## substitutional chlorine impurity (Cl_O) in amorphous In-Ga-Zn-O of composition In:Ga:Zn = 2:1:2, at an O site originally bonded to Ga at 1.94 Å, Zn at 1.98 Å, Zn at 1.99 Å, In at 2.22 Å, Fermi level at the conduction band minimum, against ½Cl2 and ½O2
DD-PBE0 results
remark: a learned potential made the glass; not checked against measurements; one site in one model
formation energy at charge +1: 2.40 eV

## CH₃CH₂C on Al/Sc-terminated Al₃Sc(111)
RPBE//rev-vdW-DF2 results
remark: the same calculation in rev-vdW-DF2 missed its lab check
formation energy ΔE_f with respect to gaseous CH₄ and H₂: 3.52 eV

## F on O's site in amorphous In-Ga-Zn oxide (In:Ga:Zn = 10:1:1), at an O site originally bonded to Ga at 1.83 Å, Zn at 1.94 Å, In at 2.13 Å, Fermi level at the conduction band minimum, against ½F2 and ½O2
DD-PBE0 results
remark: a learned potential made the glass; not checked against measurements; one site in one model; may include the glass's own relaxation
formation energy at charge +1: -1.45 eV

## AlH(N(CH₃)₃)/Cu(111)
r2SCAN+rVV10//rev-vdW-DF2 results
remark: the same calculation in rev-vdW-DF2 missed its lab check; some starts fell apart, so it may be short-lived
E_form using solid Al and CH₄, NH₃ and H₂ gases as references: 1.46 eV

## O at an interstitial site in amorphous In-Ga-Zn oxide (In:Ga:Zn = 1:2:1 at. ratio), at a site where it rests at charge 0 as a peroxide ion, with O bonded to Ga at 1.93 Å, Zn at 2.11 Å, and O bonded to Ga at 1.93 Å, In at 2.23 Å, Fermi level at the conduction band minimum, against ½O2
HSE06 (relaxed in HSE06) results
remark: a learned potential made the glass; not checked against measurements, and a related check on crystals missed; one site in one model
formation energy at charge 0: 1.18 eV
formation energy at charge -1: 0.14 eV
formation energy at charge -2: -1.15 eV

## Ta(NH) adsorbed on N-terminated ε-TaN(10-11)
r2SCAN+rVV10//rev-vdW-DF2 results
remark: the same calculation in rev-vdW-DF2 missed its lab check
E_form (ref. Ta(s), NH₃(g), H₂(g)): -0.52 eV

## one absorbed water molecule (undissociated or split into a hydroxyl pair) in an amorphous oxide with cation ratio In:Ga:Zn = 1:3:6, at a site beside a void where it rests at charge 0 as two hydroxyls, with O bonded to Zn at 1.93 Å, Zn at 1.93 Å, and O bonded to Ga at 1.86 Å, Zn at 1.92 Å, Fermi level at the conduction band minimum, against water vapour
DD-PBE0 results
remark: a learned potential made the glass; not checked against measurements, and a related check on crystals missed; without dispersion; one site in one model; includes a lasting rearrangement of the glass
formation energy at charge 0: -1.72 eV

## F at an interstitial site in amorphous In-Ga-Zn oxide (In:Ga:Zn = 2:2:1 at. ratio), at a site where it rests at charge -1 as a fluoride ion, with F bonded to Ga at 1.96 Å, Ga at 2.15 Å, Fermi level at the conduction band minimum, against ½F2
DD-PBE0 results
remark: a learned potential made the glass; not checked against measurements; one site in one model
formation energy at charge -1: -3.22 eV

## interstitial O near the interface of amorphous HfO2 on amorphous InGaZn4O7, 1.2 Å into the amorphous HfO2 from interface 1, bonded to 2 O at charge +2, bonded to 2 Hf + 1 Zn at charge -2, Fermi level at the VBM of amorphous InGaZn4O7, against O2 molecules
HSE06 results
remark: one site in one model; not checked against measurements
formation energy of the defect with charge q = +1: 0.08 eV

## interstitial O in amorphous In-Ga oxide (In:Ga = 2:1), at a site where it rests at charge 0 as a peroxide ion, with O bonded to In at 2.14 Å, In at 2.15 Å, and O bonded to In at 2.27 Å, In at 2.28 Å, In at 2.63 Å, Fermi level at the conduction band minimum, against ½O2
DD-PBE0 results
remark: a learned potential made the glass; not checked against measurements, and a related check on crystals missed; one site in one model; includes a lasting rearrangement of the glass
formation energy at charge 0: 0.51 eV

## CH₃NH/Mo(321)
r2SCAN+rVV10//rev-vdW-DF2 results
remark: the same calculation in rev-vdW-DF2 missed its lab check
formation energy taking CH₄(g), NH₃(g) and H₂(g) as reference states: -0.84 eV

## CFO/Ir(111)
r2SCAN+rVV10//rev-vdW-DF2 results
remark: the same calculation in rev-vdW-DF2 missed its lab check
ΔE_form (ref. H₂O(g), CH₄(g), HF(g), H₂(g)): 1.48 eV

## NH₂/Ru(0001) with 2.5 acac nm⁻² preadsorbed, 1.59 nm² cell, acac: acetylacetonate
RPBE//rev-vdW-DF2 results
remark: the same calculation in rev-vdW-DF2 missed its lab check on clean surfaces
formation energy ΔE_f with respect to gaseous NH₃ and H₂: -0.08 eV

## molybdenum mononitride (Pnma, #62), v_{Mo}⁰ defect, rich limits set by the pure elements or spontaneous vacancies, ignoring other compounds
PBEsol on r2SCAN geometries results
remark: not checked against measurements; the perfect host can distort, which makes this less sure
formation energy in the Mo-rich limit: 1.07 eV
formation energy in the N-rich limit: 0.00 eV

## substitutional chlorine impurity (Cl_O) in amorphous In-Ga-Zn-O of composition In:Ga:Zn = 1:1:2, at an O site originally bonded to Zn at 1.97 Å, In at 2.12 Å, In at 2.17 Å, In at 2.30 Å, Fermi level at the conduction band minimum, against ½Cl2 and ½O2
r2SCAN results
remark: a learned potential made the glass; not checked against measurements; one site in one model; includes a lasting rearrangement of the glass
formation energy at charge +1: 1.72 eV
formation energy at charge -1: 2.29 eV

## H_i defect in amorphous In-Zn oxide, cation ratio In:Zn = 2:1, mean over sites, Fermi level at the conduction band minimum, against ½H2
HISS results
remark: a learned potential made the glass; not checked against measurements; some of its traps are shallow in r2SCAN, and may ionise in a larger cell
formation energy at charge -1: 0.55 eV
DFE in charge state -1 (hydride only in charge state -1): 1.01 eV

## CH₂C(O)CHCC on the Sc/Si-terminated ScSi(010) surface (c < a < b setting)
r2SCAN+rVV10//rev-vdW-DF2 results
remark: the same calculation in rev-vdW-DF2 missed its lab check
formation energy taking CH₄(g), H₂O(g) and H₂(g) as reference states: 5.79 eV

## Ti(HN(CH3)2)(N(CH3)2)2CpN adsorbed on N/Ti-terminated TiN(100)
r2SCAN+rVV10//rev-vdW-DF2 results
remark: the same calculation in rev-vdW-DF2 missed its lab check
E_form using solid Ti and CH₄, NH₃ and H₂ gases as references: 8.92 eV

## Cl-doped amorphous In-Zn-O (one Cl_O, In:Zn = 1:3), at an O site originally bonded to Zn at 1.98 Å, Zn at 2.03 Å, Zn at 2.04 Å, In at 2.06 Å, Fermi level at the conduction band minimum, against ½Cl2 and ½O2
HSE06 (relaxed in HSE06) results
remark: a learned potential made the glass; not checked against measurements; one site in one model; the ion has left its site, so it's more like an interstitial near a neutral vacancy
formation energy at charge -1: 3.00 eV

## CH₃C(O)NCH/Co(0001)
rev-vdW-DF2 results
remark: this method missed its lab check
ΔE_form (ref. CH₄(g), NH₃(g), H₂O(g), H₂(g)): 3.22 eV

## interstitial N₂ molecule in amorphous In-Ga-Zn oxide (In:Ga:Zn = 4:1:1), at a site beside a void where it rests at charge 0 as an N2 molecule, with N bonded to no metal, and N bonded to no metal, Fermi level at the conduction band minimum, against N2 gas
r2SCAN results
remark: a learned potential made the glass; not checked against measurements; without dispersion; one site in one model
formation energy at charge 0: 0.46 eV

## Ni(CO)₂ on the Ni/Si-terminated NiSi(010) surface (b < a < c setting)
rev-vdW-DF2 results
remark: this method missed its lab check
E_form using solid Ni and CH₄, H₂O and H₂ gases as references: 2.40 eV

## oxygen interstitial (O_i) in a-InGaZnO₄ quenched at a rate of 3 K/ps, at a site where it rests at charge 0 as a peroxide ion, with O bonded to Ga at 1.92 Å, In at 2.22 Å, and O bonded to Ga at 1.94 Å, In at 2.14 Å, Fermi level at the conduction band minimum, against ½O2
HSE06 results
remark: a learned potential made the glass; not checked against measurements, and a related check on crystals missed; one site in one model
formation energy at charge 0: 0.81 eV
formation energy at charge -2: -0.44 eV

## PF adsorbed on Si-terminated MnP-type RhSi(011) (axes b < a < c)
r2SCAN+rVV10//rev-vdW-DF2 results
remark: the same calculation in rev-vdW-DF2 missed its lab check
formation energy taking HF(g), PH₃(g) and H₂(g) as reference states: -1.28 eV

## Mo(PF3)5 adsorbed on Si-terminated tetragonal MoSi2(112)
rev-vdW-DF2 results
remark: this method missed its lab check
E_form using solid Mo and HF, PH₃ and H₂ gases as references: -10.40 eV

## H interstitial at SiO₂/4H-SiC interfaces on the two polar faces, 0.6 Å into the amorphous SiO2 from interface 1, the Si face, (0001), of 4H-SiC against SiO2, bonded to 1 Si at charge +1, bonded to 1 Si at charge -1, Fermi level at the VBM of 4H-SiC, against H2 molecules
HISS results
remark: one site in one model; not checked against measurements
formation energy of the defect with charge q = +1: -1.86 eV
formation energy of the defect with charge q = 0: -0.22 eV
formation energy of the defect with charge q = -1: 2.55 eV

## interstitial H near the interface of SiO2 on GaN(1-100), 5.7 Å into the GaN from interface 1, bonded to 1 Ga + 1 N at charge +1, bonded to 3 Ga at charge -1, Fermi level at the VBM of GaN, against H2 molecules
r2SCAN results
remark: one site in one model; not checked against measurements
formation energy of the defect with charge q = +1: -0.07 eV
formation energy of the defect with charge q = -1: 4.27 eV

## MoO2(NH2)Br2 adsorbed on Mo/N-terminated β-Mo2N(001)
r2SCAN+rVV10//rev-vdW-DF2 results
remark: the same calculation in rev-vdW-DF2 missed its lab check
E_form (ref. Mo(s), HBr(g), NH₃(g), H₂O(g), H₂(g)): -7.05 eV

## SiFI2 adsorbed on Co/Si-terminated CoSi(100)
r2SCAN+rVV10//rev-vdW-DF2 results
remark: the same calculation in rev-vdW-DF2 missed its lab check; some starts fell apart, so it may be short-lived; the slab's lower magnetic state isn't used
ΔE_form (ref. HF(g), SiH₄(g), HI(g), H₂(g)): -5.20 eV

## surface-bound PF₂ on aluminum-terminated RuAl(100)
optB88-vdW//rev-vdW-DF2 results
remark: the same calculation in rev-vdW-DF2 missed its lab check; some starts fell apart, so it may be short-lived
formation energy taking HF(g), PH₃(g) and H₂(g) as reference states: -1.74 eV

## CCHCH(O)CHCH ring adsorbed on W(110)
RPBE//rev-vdW-DF2 results
remark: the same calculation in rev-vdW-DF2 missed its lab check; some starts fell apart, so it may be short-lived
formation energy taking H₂O(g), CH₄(g) and H₂(g) as reference states: 5.86 eV

## adsorbed oxygen atom on a rhodium (111) surface already bearing 1.9 acetylacetonate groups per square nanometer, 1.57 nm² cell, acac: acetylacetonate
r2SCAN+rVV10//rev-vdW-DF2 results
remark: the same calculation in rev-vdW-DF2 missed its lab check on clean surfaces; the slab's lower magnetic state isn't used
formation energy ΔE_f with respect to gaseous H₂O and H₂: 0.22 eV